crystal, symmetry, case, method, remark, result
monoclinic LuNb2O8Y, C2, -, HSE, -, heat of formation -3.28 eV atom⁻¹
orthorhombic AlHfNb, Imma, -, HSEsol, -, average DOS within approximately ±0.2 eV of the Fermi level 0.628 states/eV per atom
monoclinic B3Ca5FO9, Cm, -, r²SCAN, -, εs 10.5
monoclinic SSeSn2, Pm, -, RPA@r2SCAN, -, energy relative to the composition-weighted average of SnS and SnSe in their P21/m forms 9.535 meV per atom
rhombohedral Hg5STe4, R3m, -, r²SCAN, without LO-TO splitting, ω_max(Γ) 237 cm⁻¹
monoclinic Cu2NiO4Si, P2/m, +1.6% uniaxial strain parallel to [001], HSE, -, cell parameter a 5.109 Å; cell length b 2.811 Å; length of lattice vector c 6.003 Å; ρ 5.700 g/cc; mean nearest-neighbour distance 1.837 Å; shortest center-to-vertex distance in the Cu coordination polyhedron 1.861 Å
Zn5SSe4, I-4, -, r²SCAN, -, average volume per atom 22.1 Å^3/atom
rhombohedral Ga3Hf2W, R-3m, -, mBEEF, -, average DOS within approximately ±0.2 eV of the Fermi level 0.513 states/eV per atom